optB88-vdW//rev-vdW-DF2 gives the reaction IrCp(CO)2(g) + 23/4 O2(g) → Ir(s) + 5 CO2(g) + 2 CO(g) + H2(g) + 3/2 H2O(g) (remark: this method missed its lab check, putting depositions too far uphill) an electronic energy of reaction of -22.93 eV, a reaction free energy at 200 °C with each gas at 1 bar of -24.62 eV, a reaction free energy at 300 °C with each gas at 1 bar of -24.96 eV and a reaction free energy at 400 °C with each gas at 1 bar of -25.29 eV.
rev-vdW-DF2 gives the reaction Ti(CH3CH(CH3)O)4(g) + 2 SiCl4(g) + 2 H2(g) → TiSi2(s) + 4 CH3C(CH3)O(g) + 8 HCl(g) (remark: this method missed its lab check, putting depositions too far uphill) an electronic energy of reaction of 11.46 eV, a reaction free energy at 200 °C with each gas at 1 bar of 5.42 eV, a reaction free energy at 300 °C with each gas at 1 bar of 4.31 eV and a reaction free energy at 400 °C with each gas at 1 bar of 3.20 eV.
rev-vdW-DF2 gives the reaction Ru(CO)5(g) + 5/2 O2(g) → Ru(s) + 5 CO2(g) (remark: this method missed its lab check, putting depositions too far uphill) an electronic energy of reaction of -12.55 eV, a reaction free energy at 200 °C with each gas at 1 bar of -12.90 eV, a reaction free energy at 300 °C with each gas at 1 bar of -13.00 eV and a reaction free energy at 400 °C with each gas at 1 bar of -13.10 eV.
optB88-vdW//rev-vdW-DF2 gives the reaction 31/4 RhSi(s) + Rh(Me-amd)(CO)2(g) → 7/4 Rh5Si3(s) + 1/2 Si3N4(s) + SiO2(s) + 15/4 C(s) + 9/4 CH4(g) (Me-amd: N,N'-dimethylacetamidinate) (remark: this method missed its lab check, putting depositions too far uphill) an electronic energy of reaction of -10.17 eV, a reaction free energy at 200 °C with each gas at 1 bar of -10.34 eV, a reaction free energy at 300 °C with each gas at 1 bar of -10.36 eV and a reaction free energy at 400 °C with each gas at 1 bar of -10.36 eV.
rev-vdW-DF2 predicts that the reaction Sc(acac)3(g) + 3 [AlCl3]2(g) + 6 H2(g) → Al3Sc(s) + 3 Al(acac)Cl2(g) + 12 HCl(g) (acac: acetylacetonate) (remark: this method missed its lab check, putting depositions too far uphill) has an electronic energy of reaction of 13.11 eV, a reaction free energy at 200 °C with each gas at 1 bar of 9.49 eV, a reaction free energy at 300 °C with each gas at 1 bar of 8.75 eV and a reaction free energy at 400 °C with each gas at 1 bar of 8.03 eV.
RPBE//rev-vdW-DF2 gives the reaction Ru(acac)2(CO)2(g) + SiCl4(g) + 9 H2(g) → RuSi(s) + 5 C2H4(g) + 2 CO(g) + 4 HCl(g) + 4 H2O(g) (acac: acetylacetonate) (remark: this method missed its lab check, putting depositions too far uphill) an electronic energy of reaction of 2.64 eV, a reaction free energy at 200 °C with each gas at 1 bar of -0.61 eV, a reaction free energy at 300 °C with each gas at 1 bar of -1.43 eV and a reaction free energy at 400 °C with each gas at 1 bar of -2.22 eV.
r²SCAN+rVV10//rev-vdW-DF2 gives the reaction 49/6 NiAl(s) + Ni(tmeda)Cl2(g) → 11/6 Ni5Al3(s) + 2/3 AlCl3(s) + 2 AlN(s) + 2 C(s) + 4 CH4(g) (tmeda: tetramethylethylenediamine) (remark: this method missed its lab check, putting depositions too far uphill) an electronic energy of reaction of -7.66 eV, a reaction free energy at 200 °C with each gas at 1 bar of -9.73 eV, a reaction free energy at 300 °C with each gas at 1 bar of -10.08 eV and a reaction free energy at 400 °C with each gas at 1 bar of -10.42 eV.
RPBE//rev-vdW-DF2 predicts that the reaction 4 RuSi(s) + Si2H6(g) → 2 Ru2Si3(s) + 3 H2(g) (remark: not checked against measurements) has an electronic energy of reaction of -1.25 eV, a reaction free energy at 200 °C with each gas at 1 bar of -2.17 eV, a reaction free energy at 300 °C with each gas at 1 bar of -2.35 eV and a reaction free energy at 400 °C with each gas at 1 bar of -2.52 eV.
rev-vdW-DF2 predicts that the deposition of Mo(s) from MoCl4(g) and 2/3 B2H6(g), releasing 4/3 BCl3(g) and 2 H2(g) (remark: this method missed its lab check, putting depositions too far uphill) has an electronic energy of reaction of -1.39 eV, a reaction free energy at 200 °C with each gas at 1 bar of -2.38 eV, a reaction free energy at 300 °C with each gas at 1 bar of -2.54 eV and a reaction free energy at 400 °C with each gas at 1 bar of -2.70 eV.
r²SCAN+rVV10//rev-vdW-DF2 gives the reaction Rh(C2H4)2Cp(g) + 10 O2(g) → Rh(s) + 9 CO2(g) + 9/2 H2(g) + 2 H2O(g) (remark: this method missed its lab check, putting depositions too far uphill) an electronic energy of reaction of -40.28 eV, a reaction free energy at 200 °C with each gas at 1 bar of -43.07 eV, a reaction free energy at 300 °C with each gas at 1 bar of -43.55 eV and a reaction free energy at 400 °C with each gas at 1 bar of -44.05 eV.
rev-vdW-DF2 gives the reaction 3 Rh(CH2CHCH2)(CO)2(g) + 4 SiH3N(CH3)2(g) → Rh3Si4(s) + 3 CH3CHCH2(g) + 4 HN(CH3)2(g) + 6 CO(g) + 5/2 H2(g) (remark: this method missed its lab check, putting depositions too far uphill) an electronic energy of reaction of -2.58 eV, a reaction free energy at 200 °C with each gas at 1 bar of -7.65 eV, a reaction free energy at 300 °C with each gas at 1 bar of -8.72 eV and a reaction free energy at 400 °C with each gas at 1 bar of -9.76 eV.
RPBE//rev-vdW-DF2 gives the reaction NiSi(s) + SiH4(g) → NiSi2(s) + 2 H2(g) (remark: not checked against measurements) an electronic energy of reaction of -0.02 eV, a reaction free energy at 200 °C with each gas at 1 bar of -0.54 eV, a reaction free energy at 300 °C with each gas at 1 bar of -0.64 eV and a reaction free energy at 400 °C with each gas at 1 bar of -0.74 eV.
r²SCAN+rVV10//rev-vdW-DF2 predicts that the reaction Mo(N(CH3)2)4(g) + Si2H6(g) → MoSi2(s) + 4 HN(CH3)2(g) + H2(g) (remark: this method missed its lab check, putting depositions too far uphill) has an electronic energy of reaction of -3.75 eV, a reaction free energy at 200 °C with each gas at 1 bar of -5.31 eV, a reaction free energy at 300 °C with each gas at 1 bar of -5.69 eV and a reaction free energy at 400 °C with each gas at 1 bar of -6.06 eV.
r²SCAN+rVV10//rev-vdW-DF2 gives the reaction 1/2 [CoCl2]2(g) + Si3H8(g) → CoSi2(s) + SiCl2(g) + 4 H2(g) (remark: this method missed its lab check, putting depositions too far uphill) an electronic energy of reaction of -1.92 eV, a reaction free energy at 200 °C with each gas at 1 bar of -3.70 eV, a reaction free energy at 300 °C with each gas at 1 bar of -4.02 eV and a reaction free energy at 400 °C with each gas at 1 bar of -4.35 eV.
RPBE//rev-vdW-DF2 gives the reaction Nb(CH3)3Cl2(g) + 6 SiH2I2(g) → NbSi2(s) + 3 SiI4(g) + SiCl2(g) + 9/2 H2(g) + 3 CH4(g) (remark: this method missed its lab check, putting depositions too far uphill) an electronic energy of reaction of -2.74 eV, a reaction free energy at 200 °C with each gas at 1 bar of -4.44 eV, a reaction free energy at 300 °C with each gas at 1 bar of -4.80 eV and a reaction free energy at 400 °C with each gas at 1 bar of -5.16 eV.
r²SCAN+rVV10//rev-vdW-DF2 predicts that the overall reaction WCl6(g) + 5 SiH2I2(g) = WSi2(s) + 3 SiCl2(g) + 10 HI(g) (remark: this method missed its lab check, putting depositions too far uphill) has an electronic energy of reaction of 7.08 eV, a reaction free energy at 200 °C with each gas at 1 bar of 1.98 eV, a reaction free energy at 300 °C with each gas at 1 bar of 1.04 eV and a reaction free energy at 400 °C with each gas at 1 bar of 0.10 eV.
rev-vdW-DF2 predicts that the reaction 3 [Al(N(CH3)2)3]2(g) + Ru(CO)5(g) → RuAl6(s) + 9 HN(CH3)2(g) + 9 CH3NCH2(g) + 5 CO(g) (remark: this method missed its lab check, putting depositions too far uphill) has an electronic energy of reaction of 22.04 eV, a reaction free energy at 200 °C with each gas at 1 bar of 5.76 eV, a reaction free energy at 300 °C with each gas at 1 bar of 2.65 eV and a reaction free energy at 400 °C with each gas at 1 bar of -0.43 eV.
optB88-vdW//rev-vdW-DF2 predicts that the reaction Rh(Me-amd)(CO)2(g) + [Al(CH3)2Cl]2(g) + 2 H2(g) → RhAl(s) + Al(Me-amd)Cl2(g) + 2 CO(g) + 4 CH4(g) (Me-amd: N,N'-dimethylacetamidinate) (remark: this method missed its lab check, putting depositions too far uphill) has an electronic energy of reaction of -3.67 eV, a reaction free energy at 200 °C with each gas at 1 bar of -5.21 eV, a reaction free energy at 300 °C with each gas at 1 bar of -5.56 eV and a reaction free energy at 400 °C with each gas at 1 bar of -5.90 eV.
RPBE//rev-vdW-DF2 predicts that the reaction 1/2 Ir(s) + N2O(g) → 1/2 IrO2(s) + N2(g) (remark: not checked against measurements) has an electronic energy of reaction of -1.30 eV, a reaction free energy at 200 °C with each gas at 1 bar of -1.23 eV, a reaction free energy at 300 °C with each gas at 1 bar of -1.21 eV and a reaction free energy at 400 °C with each gas at 1 bar of -1.19 eV.
rev-vdW-DF2 predicts that the reaction 1/2 IrAl(s) + Al(C2H5)3(g) → 1/2 IrAl3(s) + 9/4 C(s) + 15/4 CH4(g) (remark: this method missed its lab check, putting depositions too far uphill) has an electronic energy of reaction of -2.57 eV, a reaction free energy at 200 °C with each gas at 1 bar of -4.08 eV, a reaction free energy at 300 °C with each gas at 1 bar of -4.36 eV and a reaction free energy at 400 °C with each gas at 1 bar of -4.63 eV.
RPBE//rev-vdW-DF2 gives the reaction 3 Mo(PF3)6(g) + 1/3 Si3H8(g) → Mo3Si(s) + 18 PF3(g) + 4/3 H2(g) (remark: this method missed its lab check, putting depositions too far uphill) an electronic energy of reaction of 4.23 eV, a reaction free energy at 200 °C with each gas at 1 bar of -9.43 eV, a reaction free energy at 300 °C with each gas at 1 bar of -12.00 eV and a reaction free energy at 400 °C with each gas at 1 bar of -14.51 eV.
rev-vdW-DF2 gives the reaction 5 MoO2Br2(g) + 4 Si2Cl6(g) + 17 H2(g) → Mo5Si3(s) + 5 SiBr2Cl2(g) + 14 HCl(g) + 10 H2O(g) (remark: this method missed its lab check, putting depositions too far uphill) an electronic energy of reaction of 3.17 eV, a reaction free energy at 200 °C with each gas at 1 bar of 2.00 eV, a reaction free energy at 300 °C with each gas at 1 bar of 1.40 eV and a reaction free energy at 400 °C with each gas at 1 bar of 0.85 eV.
r²SCAN+rVV10//rev-vdW-DF2 predicts that the reaction 16/3 CuAl2(s) + [CuCl]4(g) → 4/3 AlCl3(s) + 28/3 CuAl(s) (remark: this method missed its lab check, putting depositions too far uphill) has an electronic energy of reaction of -8.86 eV, a reaction free energy at 200 °C with each gas at 1 bar of -7.38 eV, a reaction free energy at 300 °C with each gas at 1 bar of -7.09 eV and a reaction free energy at 400 °C with each gas at 1 bar of -6.79 eV.
rev-vdW-DF2 predicts that the reaction PtCl2(CO)2(g) + H2(g) → Pt(s) + 2 CO(g) + 2 HCl(g) (remark: this method missed its lab check, putting depositions too far uphill) has an electronic energy of reaction of 1.13 eV, a reaction free energy at 200 °C with each gas at 1 bar of -0.30 eV, a reaction free energy at 300 °C with each gas at 1 bar of -0.59 eV and a reaction free energy at 400 °C with each gas at 1 bar of -0.86 eV.
optB88-vdW//rev-vdW-DF2 gives the reaction 5 Al3Sc(s) + Al(CH3CH(CH2)CH3)3(g) → 4 Al4C3(s) + 5 ScH2(s) + 17/2 H2(g) (remark: this method missed its lab check, putting depositions too far uphill) an electronic energy of reaction of -4.45 eV, a reaction free energy at 200 °C with each gas at 1 bar of -10.36 eV, a reaction free energy at 300 °C with each gas at 1 bar of -10.99 eV and a reaction free energy at 400 °C with each gas at 1 bar of -11.64 eV.
optB88-vdW//rev-vdW-DF2 gives the reaction Pt(CH3)3Cp(g) + 2 SiH3Cl(g) → PtSi(s) + CpH(g) + SiCl2(g) + 3/2 C2H4(g) + 4 H2(g) (remark: this method missed its lab check, putting depositions too far uphill) an electronic energy of reaction of 0.11 eV, a reaction free energy at 200 °C with each gas at 1 bar of -2.92 eV, a reaction free energy at 300 °C with each gas at 1 bar of -3.46 eV and a reaction free energy at 400 °C with each gas at 1 bar of -4.00 eV.
rev-vdW-DF2 gives the reaction Ru(acac)3(g) → Ru(s) + 27/4 C(s) + 3 CO2(g) + 21/4 CH4(g) (acac: acetylacetonate) (remark: this method missed its lab check, putting depositions too far uphill) an electronic energy of reaction of -4.47 eV, a reaction free energy at 200 °C with each gas at 1 bar of -9.47 eV, a reaction free energy at 300 °C with each gas at 1 bar of -10.40 eV and a reaction free energy at 400 °C with each gas at 1 bar of -11.32 eV.
rev-vdW-DF2 predicts that the reaction Co(acac)3(g) + SiCl4(g) + 7/2 H2(g) → CoSi(s) + 6 C2H4(g) + 3 CO2(g) + 4 HCl(g) (acac: acetylacetonate) (remark: this method missed its lab check, putting depositions too far uphill) has an electronic energy of reaction of 5.87 eV, a reaction free energy at 200 °C with each gas at 1 bar of -0.30 eV, a reaction free energy at 300 °C with each gas at 1 bar of -1.53 eV and a reaction free energy at 400 °C with each gas at 1 bar of -2.73 eV.
RPBE//rev-vdW-DF2 predicts that the reaction Ru(s) + SiH(CH3)3(g) → RuSi(s) + 1/2 C(s) + 5/2 CH4(g) (remark: not checked against measurements) has an electronic energy of reaction of -1.55 eV, a reaction free energy at 200 °C with each gas at 1 bar of -2.28 eV, a reaction free energy at 300 °C with each gas at 1 bar of -2.44 eV and a reaction free energy at 400 °C with each gas at 1 bar of -2.58 eV.
optB88-vdW//rev-vdW-DF2 gives the reaction 5 Al(C2H5)3(g) + TaBr5(g) → Ta(s) + 5 Al(C2H5)2Br(g) + 5/2 C2H4(g) + 5/2 C2H6(g) (remark: this method missed its lab check, putting depositions too far uphill) an electronic energy of reaction of -1.62 eV, a reaction free energy at 200 °C with each gas at 1 bar of -4.25 eV, a reaction free energy at 300 °C with each gas at 1 bar of -4.78 eV and a reaction free energy at 400 °C with each gas at 1 bar of -5.29 eV.
r²SCAN+rVV10//rev-vdW-DF2 gives the net deposition reaction TaCl5 (g) + 13⁄2 SiHCl3 (g) -> TaSi2 (s) + 9⁄2 SiCl4 (g) + 13⁄2 HCl (g) (remark: this method missed its lab check, putting depositions too far uphill) an electronic energy of reaction of 3.89 eV, a reaction free energy at 200 °C with each gas at 1 bar of 2.09 eV, a reaction free energy at 300 °C with each gas at 1 bar of 1.74 eV and a reaction free energy at 400 °C with each gas at 1 bar of 1.39 eV.
RPBE//rev-vdW-DF2 predicts that the reaction Ni(EtCp)2(g) + Al(CH3)3(g) → NiAl(s) + 2 cyclo[C(CHCH3)CHCHCHCH](g) + 3/8 CH3CCH(g) + H2(g) + 15/8 CH4(g) (remark: this method missed its lab check, putting depositions too far uphill) has an electronic energy of reaction of -0.46 eV, a reaction free energy at 200 °C with each gas at 1 bar of -2.60 eV, a reaction free energy at 300 °C with each gas at 1 bar of -2.99 eV and a reaction free energy at 400 °C with each gas at 1 bar of -3.38 eV.